DFT results

When TiW (Pm-3m) is calculated with r²SCAN, the V/N is 16 Å³ per atom.